Calculated properties

B2GP-PLYP-D3(BJ)//ωB97X-D3(BJ) predicts that the gas-phase DI channel e⁻ + SFCl → 2e⁻ + SF⁺ + Cl (remark: not checked against measurements) has a thermodynamic threshold energy at 0 K of 12.73 eV. B2GP-PLYP-D3(BJ)//ωB97X-D3(BJ) predicts that the reaction HSCH2CH2SH(g) + e⁻ → HSCHCH2SH(g) + H⁻(g) (parent molecule: 1,2-ethanedithiol) (remark: not checked against measurements) has a thermodynamic threshold energy at 0 K of 3.34 eV. B2GP-PLYP-D3(BJ)//ωB97X-D3(BJ) predicts that the gas-phase dissociative electron attachment e⁻ + InMe3(PMe3) → InMe2(PMe3) + CH3⁻ (remark: not checked against measurements) has a thermodynamic threshold energy at 0 K of 2.80 eV. CCSD(T)//ωB97X-D3(BJ) predicts that the reaction HCOOH(g) + e⁻ → HOCH(g) + O⁻(g) (parent molecule: formic acid) (remark: not checked against measurements) has a thermodynamic threshold energy at 0 K of 6.08 eV. ωB97M-V//ωB97X-D3(BJ) predicts that SnCl4⁻ formation from gaseous SnCl4(PH3) by electron-induced dipolar dissociation with loss of PH3⁺ (remark: not checked against measurements) has a thermodynamic threshold energy at 0 K of 7.47 eV. r2SCAN-D4//ωB97X-D3(BJ) predicts that the gas-phase ion-pair formation e⁻ + InCl2(NSi2H6) → InCl(NSi2H6)⁺ + Cl⁻ + e⁻ (remark: not checked against measurements) has a thermodynamic threshold energy at 0 K of 7.64 eV. r2SCAN-D4//ωB97X-D3(BJ) predicts that the gas-phase dissociative electron attachment e⁻ + SiH2(NMe3) → SiH2⁻ + NMe3 (remark: not checked against measurements) has a thermodynamic threshold energy at 0 K of 0.11 eV. PBE0-D3(BJ)//ωB97X-D3(BJ) predicts that the gas-phase dissociative electron attachment e⁻ + SiEtCl2 → SiCl2⁻ + C2H5 (remark: not checked against measurements) has a thermodynamic threshold energy at 0 K of 0.70 eV. r2SCAN-D4//ωB97X-D3(BJ) gives dissociative electron attachment to gas-phase MoCl2(CO) producing MoCl2⁻ and CO (remark: not checked against measurements; a ground state's spin is unsure) a thermodynamic threshold energy at 0 K of -1.03 eV. CCSD(T)//ωB97X-D3(BJ) gives dissociative electron ionisation of an isolated ScCl molecule into Sc⁺, neutral Cl and 2 outgoing electrons (remark: not checked against measurements; a ground state's spin is unsure) a thermodynamic threshold energy at 0 K of 11.09 eV. PBE0-D3(BJ)//ωB97X-D3(BJ) gives the gas-phase dissociative ionization e⁻ + RhCp(CO)(OH2) → Rh(CO)(OH2)⁺ + Cp + 2 e⁻ (remark: not checked against measurements; a ground state's spin is unsure) a thermodynamic threshold energy at 0 K of 9.81 eV. PBE0-D3(BJ)//ωB97X-D3(BJ) predicts that dissociative electron attachment to gas-phase NH2I yielding NH2⁻ + I (remark: not checked against measurements) has a thermodynamic threshold energy at 0 K of 1.26 eV. r2SCAN-D4//ωB97X-D3(BJ) predicts that the gas-phase dissociative electron attachment e⁻ + NEt → CH3CHN + H⁻ (parent molecule: ethylnitrene) (remark: not checked against measurements) has a thermodynamic threshold energy at 0 K of 0.64 eV. r2SCAN-D4//ωB97X-D3(BJ) predicts that Cl⁻ formation from gaseous RuFCl2 by electron-induced ion-pair dissociation, leaving RuFCl⁺ (remark: not checked against measurements) has a thermodynamic threshold energy at 0 K of 9.03 eV. PBE0-D3(BJ)//ωB97X-D3(BJ) predicts that the gas-phase dissociative electron attachment e⁻ + SiMeBr → SiMe + Br⁻ (remark: not checked against measurements) has a thermodynamic threshold energy at 0 K of 0.58 eV. PBE0-D3(BJ)//ωB97X-D3(BJ) gives the gas-phase dissociative electron attachment e⁻ + Hf(CH2Ph)Cl3 → HfCl3⁻ + CH2Ph (remark: not checked against measurements) a thermodynamic threshold energy at 0 K of 1.73 eV. ωB97M-V//ωB97X-D3(BJ) gives the gas-phase dissociative ionization e⁻ + Se(OH) → Se⁺ + OH + 2 e⁻ (remark: not checked against measurements) a thermodynamic threshold energy at 0 K of 12.53 eV. CCSD(T)//ωB97X-D3(BJ) gives the process SiHBrI2(g) + e⁻ → SiHI2(g) + Br⁺(g) + 2e⁻ (remark: not checked against measurements) a thermodynamic threshold energy at 0 K of 15.38 eV. r2SCAN-D4//ωB97X-D3(BJ) gives the gas-phase dissociative electron attachment e⁻ + ScOCl → ScCl⁻ + O (remark: not checked against measurements) a thermodynamic threshold energy at 0 K of 6.22 eV. B2GP-PLYP-D3(BJ)//ωB97X-D3(BJ) predicts that the gas-phase dissociative ionization e⁻ + ZrCl3(acac) → ZrCl3⁺ + acac + 2 e⁻ (acac: acetylacetonato) (remark: not checked against measurements) has a thermodynamic threshold energy at 0 K of 13.20 eV. CCSD(T)//ωB97X-D3(BJ) predicts that the gas-phase electron-impact dissociative ionization (AlH3)2 + e⁻ → AlH3⁺ + AlH3 + 2e⁻ (remark: not checked against measurements) has a thermodynamic threshold energy at 0 K of 11.91 eV. B2GP-PLYP-D3(BJ)//ωB97X-D3(BJ) predicts that the gas-phase dissociative ionization e⁻ + InH2(OSiMe3) → InH(OSiMe3) + H⁺ + 2 e⁻ (remark: not checked against measurements) has a thermodynamic threshold energy at 0 K of 16.40 eV. ωB97M-V//ωB97X-D3(BJ) gives the reaction MoH2F3(g) + e⁻ → MoHF3(g) + H⁻(g) (remark: not checked against measurements) a thermodynamic threshold energy at 0 K of 0.96 eV. ωB97M-V//ωB97X-D3(BJ) gives the gas-phase dissociative ionization e⁻ + IrOF → IrF⁺ + O + 2 e⁻ (remark: not checked against measurements; unsure, as CCSD(T) disagrees; includes a large, rough spin-orbit shift) a thermodynamic threshold energy at 0 K of 14.84 eV. PBE0-D3(BJ)//ωB97X-D3(BJ) predicts that the gas-phase dissociative ionization e⁻ + SbMe2(NCO) → SbMe(NCO) + CH3⁺ + 2 e⁻ (remark: not checked against measurements) has a thermodynamic threshold energy at 0 K of 12.47 eV. ωB97M-V//ωB97X-D3(BJ) gives dissociative electron attachment to gas-phase SiOBr yielding SiO⁻ + Br (remark: not checked against measurements) a thermodynamic threshold energy at 0 K of 1.04 eV. PBE0-D3(BJ)//ωB97X-D3(BJ) predicts that the gas-phase dissociative ionization e⁻ + RhCl4 → RhCl3 + Cl⁺ + 2 e⁻ (remark: not checked against measurements; a ground state's spin is unsure) has a thermodynamic threshold energy at 0 K of 15.03 eV. CCSD(T)//ωB97X-D3(BJ) gives the reaction WO2(NH2)(g) + e⁻ → WO2(g) + NH2⁺(g) + 2e⁻ (remark: not checked against measurements) a thermodynamic threshold energy at 0 K of 15.67 eV. r2SCAN-D4//ωB97X-D3(BJ) gives the gas-phase dissociative electron attachment e⁻ + RhH2Cl → RhHCl + H⁻ (remark: not checked against measurements; a species has a lower, rearranged form) a thermodynamic threshold energy at 0 K of 2.15 eV. B2GP-PLYP-D3(BJ)//ωB97X-D3(BJ) predicts that gas-phase dissociative attachment (e + Hf(NCO)2 → NCO⁻ + Hf(NCO)) (remark: not checked against measurements) has a thermodynamic threshold energy at 0 K of 1.97 eV. B2GP-PLYP-D3(BJ)//ωB97X-D3(BJ) predicts that the gas-phase dissociative electron attachment e⁻ + BMe2(OSiH3) → BMe(OSiH3)⁻ (rearranged) + CH3 (remark: not checked against measurements) has a thermodynamic threshold energy at 0 K of 2.54 eV. PBE0-D3(BJ)//ωB97X-D3(BJ) predicts that the reaction NF2Cl(g) + e⁻ → NF2(g) + Cl⁻(g) (remark: not checked against measurements) has a thermodynamic threshold energy at 0 K of -2.11 eV.